Simulation summary

- a free-standing (001) film of 6 cation layers cut from monoclinic (P21/c) HfO2, with 1 × (O replaced by 2 F) on each face per 26 Å² cell: r2SCAN on r2SCAN+rVV10 geometries (remark: not checked against measurements) γ$_{surf}$ (mean of both faces, relative to the crystal and free HF and H2O at 0 K) -0.01 J m-2, relative energy (references: monoclinic P21/c bulk, free HF and free H$_2$O, 0 K) -3.2 meV per cation, oxygen-to-fluorine substitution energy of the bare film per O replaced by 2 F (reactant HF, byproduct H$_2$O, negative if favorable) -2.927 eV, vacuum-level difference ΔE$_{vac}$ between the two sides (absolute value) 0.00 eV
- substrate-free ZrO$_2$ film 5 cation layers thick, cut parallel to the (111) plane of the monoclinic P21/c crystal, after adsorption of 1 H$_2$O per 49 Å² on each of the two surfaces: PBEsol on r2SCAN+rVV10 geometries (remark: the same calculation in r2SCAN+rVV10 missed its lab check) γ$_{surf}$ (mean of both faces, relative to the crystal and free H2O at 0 K) 0.77 J m-2, mean H$_2$O uptake energy per molecule, relative to the adsorbate-free film (negative if downhill) -1.570 eV
- substrate-free Hf$_{0.5}$Zr$_{0.5}$O$_2$ film with a thickness of 8 cation layers, cut parallel to the (011) plane of the polar Pca21 crystal, polarization along c, alternating Hf and Zr planes, 1 F⁻ adsorbed on the positive surface and as many O replaced by F on the negative surface per 37 Å² cell: LDA on r2SCAN+rVV10 geometries (remark: not checked against measurements) γ$_{surf}$ (mean of both faces, relative to the crystal and free HF and H2O at 0 K) 1.07 J m-2, relative energy (references: monoclinic P21/c bulk, free HF and free H$_2$O, 0 K) 357.6 meV per cation, energy of the parent bulk crystal relative to the bulk monoclinic (P21/c) phase 43.3 meV per cation, difference in vacuum energy level, positively poled face minus negatively poled face 1.87 eV